Computed values

According to DFT (PBEsol), tetragonal SrGaAlSe4 (strontium gallium aluminum selenide) (P4/nbm, #125) has a static dielectric constant of 10.5. At the DFT (PBEsol) level, CaMn$_2$P$_2$ (P$\bar{3}$m1, #164) (remark: without LO-TO splitting) shows a highest zone-center phonon frequency of 406 cm-1. According to PBEsol+D3(BJ), Ba2MgIn3 (Cm) (+1.5% biaxial strain in the (001) plane) has a calculated band gap of 0.00 eV. At the SevenNet-l3i5 (machine-learned potential) level, RuIr5 (Cmmm) shows a lowest optical phonon at the zone centre (negative if imaginary) of 87.00 cm⁻¹. At the MACE-MPA-0 (machine-learned potential) level, MnAu$_5$ (P$\bar{6}$2m, #189) (under 3 GPa pressure) shows a lowest optical phonon at the zone centre (negative if imaginary) of 49.10 cm⁻¹. At the PET-OMat-S (machine-learned potential) level, W$_5$Al (P4/mmm, #123) shows a shear modulus (Hill average) of 98.60 GPa, a Young's modulus (Hill average) of 261.6 GPa, an elastic constant C11 of 358.0 GPa, an elastic constant C12 of 196.8 GPa, an elastic constant C13 of 198.0 GPa and an elastic constant C33 of 362.4 GPa. According to DFT (r2SCAN), RbMgP (P4/nmm, #129) (with the lattice vectors of KMgP) has a mean distance to the nearest neighbour of 2.881 Å and a mean distance from the Rb site to its 13 nearest neighbours of 3.567 Å. At the DFT-LDA level, Pb$_2$Se$_3$S (Fmm2, #42) shows a volume of 25.3 Å³/atom.